{"formula": "Ti2FeCo9", "sg": "P4/mmm", "xc": "r2SCAN", "remark": "doubtful", "transverse speed of sound in a polycrystal [km/s]": 2.983, "elastic Debye temperature [K]": 442.2}
{"formula": "hexagonal PuAu5", "sg": "P6/mmm", "xc": "PBEsol", "transverse speed of sound in a polycrystal [km/s]": 1.480, "elastic Debye temperature [K]": 182.7}
{"formula": "Li2PbSnS2Se2", "sg": "P-421m", "xc": "PET-OMat-S (machine-learned potential)", "transverse speed of sound in a polycrystal [km/s]": 1.647, "elastic Debye temperature [K]": 184.8}
{"formula": "tetragonal CeRuSbO", "sg": "P4/nmm", "xc": "PBEsol", "transverse speed of sound in a polycrystal [km/s]": 2.391, "elastic Debye temperature [K]": 302.3}
{"formula": "orthorhombic aluminum orthovanadate (AlVO4)", "sg": "Cmcm", "xc": "PBEsol", "transverse speed of sound in a polycrystal [km/s]": 4.388, "elastic Debye temperature [K]": 654.7}
{"formula": "tetragonal ordered In0.2Al0.8As0.8Sb0.2", "sg": "I-4m2", "xc": "r2SCAN", "transverse speed of sound in a polycrystal [km/s]": 2.997, "elastic Debye temperature [K]": 338.5}
{"formula": "tetragonal Ta4ZrFe5", "sg": "P4/mmm", "case": "under 6 GPa", "xc": "r2SCAN", "transverse speed of sound in a polycrystal [km/s]": 2.615, "elastic Debye temperature [K]": 359.4}
{"formula": "rhombohedral V2WFe2", "sg": "R-3m", "xc": "r2SCAN", "remark": "doubtful", "transverse speed of sound in a polycrystal [km/s]": 3.129, "elastic Debye temperature [K]": 440.0}
{"formula": "triclinic SrAg2GeS2Se2", "sg": "P1", "case": "P1 atomic arrangement with 56% mixed pairs", "xc": "PET-OMAD-S (machine-learned potential)", "transverse speed of sound in a polycrystal [km/s]": 1.718, "elastic Debye temperature [K]": 201.3}
{"formula": "cubic ZrCo2Al", "sg": "Pm-3m", "xc": "r2SCAN", "remark": "doubtful", "transverse speed of sound in a polycrystal [km/s]": 3.373, "elastic Debye temperature [K]": 464.0}
{"formula": "hexagonal Mn4C2PSe", "sg": "P-6m2", "xc": "PBEsol", "transverse speed of sound in a polycrystal [km/s]": 2.763, "elastic Debye temperature [K]": 423.0}
{"formula": "tetragonal ordered MnIn0.5Al0.5", "sg": "P4/mmm", "xc": "PBEsol", "transverse speed of sound in a polycrystal [km/s]": 3.203, "elastic Debye temperature [K]": 435.6}
{"formula": "Sc4ZrTaCo6", "sg": "I4/mmm", "xc": "r2SCAN", "transverse speed of sound in a polycrystal [km/s]": 3.219, "elastic Debye temperature [K]": 426.0}
{"formula": "Mg3ZnSTeSe2", "sg": "Amm2", "case": "on the lattice of Cd3ZnSTeSe2", "xc": "PBEsol", "transverse speed of sound in a polycrystal [km/s]": 2.221, "elastic Debye temperature [K]": 245.8}
{"formula": "tetragonal Gd6Cu2ZnAg3", "sg": "I4mm", "xc": "r2SCAN", "transverse speed of sound in a polycrystal [km/s]": 1.607, "elastic Debye temperature [K]": 188.9}
{"formula": "tetragonal FeCoAl2", "sg": "I41/amd", "xc": "EAM (force field)", "transverse speed of sound in a polycrystal [km/s]": 2.665, "elastic Debye temperature [K]": 377.9}
{"formula": "orthorhombic ordered MgHf0.5Zr0.5RhGa", "sg": "Fmm2", "xc": "PET-MAD-S 1.6 (machine-learned potential)", "transverse speed of sound in a polycrystal [km/s]": 2.378, "elastic Debye temperature [K]": 305.5}
{"formula": "orthorhombic YAl", "sg": "Cmcm", "xc": "PBEsol", "transverse speed of sound in a polycrystal [km/s]": 3.016, "elastic Debye temperature [K]": 346.6}
{"formula": "tetragonal W2VO6", "sg": "P42/mnm", "xc": "HSE06", "transverse speed of sound in a polycrystal [km/s]": 3.910, "elastic Debye temperature [K]": 589.2}
{"formula": "rhombohedral Fe3RhSi4", "sg": "R3", "xc": "PBEsol", "transverse speed of sound in a polycrystal [km/s]": 4.016, "elastic Debye temperature [K]": 593.9}
{"formula": "Hg3Ag", "sg": "Pmm2", "xc": "PBEsol", "transverse speed of sound in a polycrystal [km/s]": 0.595, "elastic Debye temperature [K]": 73.66}
{"formula": "tetragonal TiTaNiGa5", "sg": "P4/mmm", "xc": "PBEsol", "transverse speed of sound in a polycrystal [km/s]": 2.749, "elastic Debye temperature [K]": 371.8}
{"formula": "TaMoCo5Pt", "sg": "C2", "xc": "EAM (force field)", "transverse speed of sound in a polycrystal [km/s]": 1.936, "elastic Debye temperature [K]": 278.7}
{"formula": "hexagonal YAgAl", "sg": "P-6m2", "xc": "r2SCAN", "transverse speed of sound in a polycrystal [km/s]": 2.807, "elastic Debye temperature [K]": 333.6}
{"formula": "triclinic Nb2W2CN2", "sg": "P1", "xc": "PET-MAD-S 1.6 (machine-learned potential)", "transverse speed of sound in a polycrystal [km/s]": 3.005, "elastic Debye temperature [K]": 442.8}
{"formula": "tetragonal Fe3Ir4Si", "sg": "I4/mmm", "xc": "r2SCAN", "remark": "not the ground state; doubtful: it relaxed to a cell whose proportions differ from the given one's by over 8%", "transverse speed of sound in a polycrystal [km/s]": 2.470, "elastic Debye temperature [K]": 347.4}
{"formula": "Mn5Pt", "sg": "Cmmm", "xc": "r2SCAN", "transverse speed of sound in a polycrystal [km/s]": 2.684, "elastic Debye temperature [K]": 362.2}
{"formula": "monoclinic CaUSi4", "sg": "Cm", "xc": "SevenNet-0 (machine-learned potential)", "remark": "not the ground state", "transverse speed of sound in a polycrystal [km/s]": 2.088, "elastic Debye temperature [K]": 261.3}
{"formula": "orthorhombic VCo4Ga3", "sg": "Cmmm", "case": "Cmmm atomic arrangement with 42% mixed pairs", "xc": "PET-OMat-S (machine-learned potential)", "transverse speed of sound in a polycrystal [km/s]": 2.729, "elastic Debye temperature [K]": 397.9}
{"formula": "monoclinic Ni2GaSnAl", "sg": "P21/m", "xc": "SevenNet-l3i5 (machine-learned potential)", "transverse speed of sound in a polycrystal [km/s]": 2.087, "elastic Debye temperature [K]": 282.0}
{"formula": "triclinic YSc2GaN4", "sg": "P1", "case": "P1 atomic arrangement with 54% mixed pairs", "xc": "MACE-MPA-0 (machine-learned potential)", "transverse speed of sound in a polycrystal [km/s]": 4.069, "elastic Debye temperature [K]": 589.4}
{"formula": "monoclinic RbGdSeS", "sg": "P2/m", "xc": "PBEsol", "transverse speed of sound in a polycrystal [km/s]": 2.200, "elastic Debye temperature [K]": 237.5}